DFT results

Calculations on the surface reaction HCHO(ads) → CH$_2$(ads) + O(ads) on Ir(111) precovered with 1.9 ethylcyclopentadienyl groups per nm² (in-plane cell area 1.61 nm²) with RPBE//rev-vdW-DF2 yield an intrinsic activation energy of the surface step, from the adsorbed reactant of 1.18 eV.
Calculations on the reaction Rh(acac)(cod)* → Rh(cod)* + acac* on Rh(111) precovered with 23.5 B per nm² (1.57 nm² cell, acac: acetylacetonate, cod: 1,5-cyclooctadiene) with r2SCAN+rVV10//rev-vdW-DF2 (remark: the same calculation in rev-vdW-DF2 missed its lab check on clean surfaces' barriers; the surface itself rearranges; an adsorbed state may be short-lived; the layer has a lower arrangement that the search missed; the barrier may be far too high, as the path may not begin at the reactant's lowest pose; the saddle has no imaginary mode on a rigid slab; the search may have missed a lower arrangement of the layer; DFT didn't follow the whole path; the saddle is mainly another motion than the bond's breaking; the slab's lower magnetic state isn't used) yield an intrinsic activation energy of the surface step, from the adsorbed reactant of 0.54 eV.
Calculations on the reaction Ru(C2H5)Cp(CO)2* → Ru(CH3CH)Cp(CO)2* + H* on Ru(10-15) precovered with 11.8 H per nm² (in-plane cell area 1.69 nm²) with rev-vdW-DF2 (remark: this method missed its lab check on clean surfaces' barriers) yield an intrinsic activation energy of the surface step, from the adsorbed reactant of 0.04 eV and an apparent activation barrier, referenced to the gas-phase reactant of -2.01 eV.